First-principles data

HISS run on Pb5Se4Te in C2/m, +0.75% uniaxial strain along [001] finished: volume = 30.2 Å^3/atom
DFT-PBEsol run on SnTlAgCl5F in P1 finished: volume = 27.0 Å^3/atom